Calculated properties

The band of the Si-H stretch of SiH bonded to Ge and two Si (one mode per cell) at the reacting site after the step SiH2Cl2(g) → SiHCl2* + H* (at the two atoms of one dimer (bare Si and bare Ge)) on Si(001)-2×1 surface without adsorbates (2.4 nm² cell) was studied in rev-vdW-DF2 (remark: the product may have lower forms), where its harmonic frequency ω equals 2085 cm⁻¹. Within HSE06 at r2SCAN's lattice, a C_N-C_Si pair in beta-trisilicon tetranitride (P6₃/m, no. 176) (charge +1, C1 symmetry, local vibrational mode: the highest of 4, in a phonon gap) (remark: its lab check passed, but had no case like this; the structure may be metastable in r2SCAN) is found to have a harmonic vibrational frequency (84-site supercell, single k-point) of 815 cm⁻¹. Within rev-vdW-DF2, the band of the antisymmetric deformation of CH3 bonded to C (mixed with the scissor of CH2 bonded to C and N; antisymmetric deformation of CH3 bonded to N; 7 modes per cell) at the reacting site before the step O-H* + O-Hf(NEtMe)3* → (O)2Hf(NEtMe)2* + HNEtMe (earlier: Hf(NEtMe)4 binds at O-H and loses NEtMe as HNEtMe) on amorphous SiO₂ with 4.1 OH/nm² (1.5 nm² cell) (remark: such values missed their lab check in r2SCAN+rVV10; one small patch, and a learned potential made the glass) is found to have an intensity-weighted mean harmonic frequency of 1436 cm⁻¹. Within ωB97X-D3(BJ), gaseous SbF3⁺ (doublet, cation of: antimony trifluoride) is found to have a harm. freq. (mode 1/6, ascending) of 171 cm⁻¹, a harm. freq. (mode 2/6, ascending) of 176 cm⁻¹, a harm. freq. (mode 3/6, ascending) of 203 cm⁻¹, a harm. freq. (mode 4/6, ascending) of 705 cm⁻¹, a harm. freq. (mode 5/6, ascending) of 724 cm⁻¹ and a harm. freq. (mode 6/6, ascending) of 725 cm⁻¹. A N_S-Nb_Mo pair in 2H-molybdenum(IV) sulfide (2H polytype, at the measured lattice, charge 0, Cs symmetry, local vibrational mode: the 2nd highest of 4) was studied in DFT (r2SCAN), where its harmonic frequency ω equals 584 cm⁻¹ and its ν̃_harm (¹⁴N → ¹⁵N at the defect's N) equals 566 cm⁻¹. Within r2SCAN+rVV10, the band of the C-C stretch of CH bonded to two C and Hf (mixed with the C-C stretch of CH bonded to two C; bend of CH bonded to two C and Hf; the 3rd highest in wavenumber of 4 such; one mode per cell) at the reacting site after the step O-H* + Hf(MeCp)2Me(OMe) → O-Hf(MeCp)2(OMe)* + CH4 on hydroxyl-terminated α-Al₂O₃(0001) (15.3 μ-OH/nm²) (1.4 nm² cell) (remark: such values missed their lab check in r2SCAN+rVV10; the product may have lower forms) is found to have a harmonic frequency ω of 1355 cm⁻¹. Within RPBE at r2SCAN's lattice, a Fe_Ga-S_N pair in wurtzite gallium(III) nitride (charge +1, C3v symmetry, local vibrational mode: the highest of 2, mainly a stretch of Fe-S, in a phonon gap) (remark: its lab check passed, but had no case like this) is found to have a harmonic frequency ω of 392 cm⁻¹. Within PBEsol at r2SCAN's lattice, Si on In's site next to a vacancy of In in zinc-blende InP (F-43m) (charge -2, Cs symmetry, local vibrational mode: the 3rd highest of 6 found about its light atoms) (remark: further local modes may be missing) is found to have a harmonic vibrational frequency (64-site supercell, single k-point) of 379 cm⁻¹. The band of the umbrella of CH3 bonded to Si (3 modes per cell) at the reacting site after the step O-H* + SiMe3(NMe2) → O-SiMe3* + HNMe2 on hydroxylated m-ZrO₂(1̄11) surface at a bridging OH coverage of 4.5 nm⁻² (1.3 nm² cell) was studied in r2SCAN+rVV10 (remark: such values missed their lab check in r2SCAN+rVV10; the product may have lower forms), where its intensity-weighted mean harmonic frequency equals 1267 cm⁻¹ and its harmonic frequency with H replaced by D equals 1004 cm⁻¹. Within RPBE at r2SCAN's lattice, Be_Hf in monoclinic hafnium dioxide (P2₁/c, no. 14) (charge -2, C1 symmetry, local vibrational mode: the highest of 2) (remark: its lab check passed, but had no case like this) is found to have a harmonic frequency ω of 989 cm⁻¹. Within DFT-PBEsol, the band of the umbrella of CH3 bonded to Si (3 modes per cell) at the reacting site after the step O-H* + SiMe3(NMe2) → O-SiMe3* + HNMe2 on hydroxylated bixbyite-type In₂O₃(111) (3.4 bridging OH nm⁻²) (1.8 nm² cell) (remark: such values missed their lab check in r2SCAN+rVV10; the product may have lower forms) is found to have an intensity-weighted mean harmonic frequency of 1196 cm⁻¹. C on Si's site next to interstitial O in 4H-SiC (P63mc) (4H polytype, charge 0, C1 symmetry, local vibrational mode: the 3rd highest of 6, mostly of atoms other than the defect's O and C, in a phonon gap) was studied in HSE06 at r2SCAN's lattice (remark: its lab check passed, but had no case like this), where its harmonic frequency ω equals 712 cm⁻¹. A Si_Ge-Hᵢ pair in diamond-cubic germanium (Fd3̄m, no. 227) (at the measured lattice, charge -1, C3v symmetry, local vibrational mode: the 3rd highest of 3, 2-fold degenerate) was studied in DFT (r2SCAN) (remark: the cell may be too small), where its harmonic frequency ω equals 413 cm⁻¹, its harmonic vibrational frequency (64-site supercell, single k-point) equals 404 cm⁻¹ and its harmonic wavenumber for ²⁸Si → ³⁰Si isotopic substitution at the Si atom of the defect equals 402 cm⁻¹. A V_N-Hᵢ pair in sinoite (disilicon dinitride oxide) (charge -2, C1 symmetry, local vibrational mode: the only one, mainly a stretch of Si-H) was studied in PBEsol at r2SCAN's lattice, where its harmonic frequency ω equals 1721 cm⁻¹. gaseous GaH2Br⁻ (doublet, anion of: bromodihydridogallium) was studied in ωB97X-D3(BJ), where its harm. freq. (mode 1/6, ascending) equals 215 cm⁻¹, its harm. freq. (mode 2/6, ascending) equals 487 cm⁻¹, its harm. freq. (mode 3/6, ascending) equals 586 cm⁻¹, its harm. freq. (mode 4/6, ascending) equals 716 cm⁻¹, its harm. freq. (mode 5/6, ascending) equals 1746 cm⁻¹ and its harm. freq. (mode 6/6, ascending) equals 1755 cm⁻¹. gaseous SbH2Cl (name: chlorodihydridoantimony) was studied in ωB97X-D3(BJ), where its harm. freq. (mode 1/6, ascending) equals 380 cm⁻¹, its harm. freq. (mode 2/6, ascending) equals 637 cm⁻¹, its harm. freq. (mode 3/6, ascending) equals 662 cm⁻¹, its harm. freq. (mode 4/6, ascending) equals 868 cm⁻¹, its harm. freq. (mode 5/6, ascending) equals 2011 cm⁻¹ and its harm. freq. (mode 6/6, ascending) equals 2013 cm⁻¹.